| Compound | Space group | Case | Functional | Electron affinity [eV] |
|---|---|---|---|---|
| ordered BaSe0.5S0.5(10-14) surface | R-3m | Ba2SeS-terminated, with Ba2SeS beneath, from the bulk band edges | r²SCAN+rVV10 | 2.22 |
| K2PtTe2 | Immm | (001) surface, ending in K over PtTe2, from the bulk band edges | r²SCAN+rVV10 | 1.46 |